Task: estimate the r2SCAN ΔSCF result for an O atom (neighbours Ga at 1.83 Å (which has 4 O), In at 2.11 Å (6 O), In at 2.18 Å (6 O), In at 2.27 Å (6 O)) in amorphous InGaZnO4 (melt-quench model no. 5, without defects) (remark: not checked against measurements; a learned potential made the glass).
Answer: core-level O 1s binding-energy shift (relative to its element's mean in the defect-free film) 0.25 eV